{"formula": "BeHfSi(11-20) surface", "sg": "P6_3/mmc", "case": "t_film = 3.7 Å", "xc": "DFT-r2SCAN", "vacuum work function [eV]": 4.34}
{"formula": "Mg2Pt3Al", "sg": "Cmmm", "case": "(010) surface, 6.2 Å film", "xc": "DFT-r2SCAN", "vacuum work function [eV]": 4.43}
{"formula": "V3Ru(001) surface", "sg": "Cmcm", "case": "t_film = 10.4 Å", "xc": "DFT-PBEsol", "vacuum work function [eV]": 4.71}
{"formula": "Sc4InSnC2(11-20) surface", "sg": "P-6m2", "case": "t_film = 6.6 Å", "xc": "DFT-HSE06", "vacuum work function [eV]": 2.77}
{"formula": "TaSiTe", "sg": "P4/nmm", "case": "2D sheet, 3L", "xc": "MS-PBEl", "vacuum work function [eV]": 4.19}
{"formula": "CrPd8(100) surface", "sg": "I4/mmm", "case": "t_film = 16.4 Å", "xc": "DFT-PBEsol", "remark": "not the ground state", "vacuum work function [eV]": 4.89}
{"formula": "SrCa2Pd2(100) surface", "sg": "P4/mbm", "case": "t_film = 11.8 Å", "xc": "WC", "vacuum work function [eV]": 1.85}
{"formula": "MnFe2Ni2(0001) surface", "sg": "R-3m", "case": "t_film = 4.0 Å", "xc": "DFT-HSE06", "remark": "doubtful: the cells may be in different spin or electronic states, so their differences needn't come from the stated change", "vacuum work function [eV]": 3.41}
{"formula": "Eu2RuH6(110) surface", "sg": "Fm-3m", "case": "t_film = 5.2 Å", "xc": "DFT-PBEsol", "vacuum work function [eV]": 2.48}
{"formula": "MgSc2Hf", "sg": "R-3m", "case": "(10-10) surface, 4.6 Å film", "xc": "r2SCAN+SOC", "vacuum work function [eV]": 3.54}
{"formula": "Ni2AuCu(110) surface", "sg": "P4mm", "case": "t_film = 5.7 Å", "xc": "DFT-PBEsol", "vacuum work function [eV]": 5.13}
{"formula": "CuAl2Se4(101) surface", "sg": "I-42m", "case": "t_film = 4.8 Å", "xc": "DFT (LDA)", "vacuum work function [eV]": 5.95}